Calculated properties

- TlAuS2 [P4/mbm]: DFT (r2SCAN) magnetic moment 0.00 μB per atom
- Ga2Se5 [C2]: DFT (r2SCAN) magnetic moment 0.00 μB per atom
- V2WMo [F-43m]: DFT (r2SCAN) magnetic moment 0.00 μB per atom
- LaMg3Ni [P21/m]: DFT (r2SCAN) magnetic moment 0.00 μB per atom
- K3Cr11S18 [C2/m]: DFT (r2SCAN) magnetic moment 0.00 μB per atom
- MnNi6As [Fm-3m]: DFT (r2SCAN) magnetic moment 0.87 μB per atom
- Y2PbTe [R-3m]: r2SCAN+rVV10 magnetic moment 0.00 μB per atom
- double perovskite Ba2NiMoO6: hybrid DFT (HSE06) magnetic moment 0.00 μB per atom
- MnPt7 [Fm-3m]: DFT (r2SCAN) magnetic moment 0.00 μB per atom
- CoSi2 [I4/mcm]: DFT (r2SCAN) magnetic moment 0.00 μB per atom
- BaMn2Ge2 [I4/mmm]: DFT (r2SCAN) magnetic moment 0.00 μB per atom
- BiSc(BO3)2 [R-3]: DFT (r2SCAN) magnetic moment 0.00 μB per atom
- SiAsSe3 [R-3]: r2SCAN+rVV10 magnetic moment 0.00 μB per atom
- Y2TeSe2 [Immm]: r2SCAN+rVV10 magnetic moment 0.00 μB per atom
- CsNaCdS2 [I-4m2]: DFT (r2SCAN) magnetic moment 0.00 μB per atom
- Sr(SH)I [P63mc]: r2SCAN+rVV10 magnetic moment 0.00 μB per atom
- Co3GeSe5 [P2/m]: DFT (r2SCAN) magnetic moment 0.12 μB per atom
- CdAlSbS [R3m]: r2SCAN+rVV10 magnetic moment 0.00 μB per atom
- Sr2BiIrO6 [C2/m]: DFT (r2SCAN) magnetic moment 0.00 μB per atom
- TiFe14Al [Cmmm]: DFT (r2SCAN) magnetic moment 2.12 μB per atom
- Hf2S3 [C2/m]: DFT (r2SCAN) magnetic moment 0.00 μB per atom
- Ho3Ni2Si3 [Cmcm]: DFT (r2SCAN) (remark: 4f moments left out) magnetic moment 0.00 μB per atom
- MnTi3Se6 [R-3]: r2SCAN+rVV10 magnetic moment 0.30 μB per atom
- Ti2MnCo5B2 [P4/mbm]: DFT (r2SCAN) (remark: the magnetic order is undecided) magnetic moment 0.54 μB per atom
- FeP4O11 [P-1]: r2SCAN+U (remark: the magnetic order is undecided) magnetic moment 0.00 μB per atom
- BaAg2O2 [P-3m1]: DFT (r2SCAN) magnetic moment 0.00 μB per atom
- SrMn4O8 [P21/c]: hybrid DFT (HSE06) (remark: the magnetic order is undecided) magnetic moment 0.00 μB per atom
- Na3YBr6 [P21/c]: r2SCAN+rVV10 magnetic moment 0.00 μB per atom
- Ni3B [Pnma]: DFT (r2SCAN) magnetic moment 0.00 μB per atom
- Ta4GaC3 [P63/mmc]: DFT (r2SCAN) magnetic moment 0.00 μB per atom
- InRuO4 [P2/c]: DFT (r2SCAN) magnetic moment 0.00 μB per atom
- Li2FeTiO4 [Cm]: hybrid DFT (HSE06) magnetic moment 0.00 μB per atom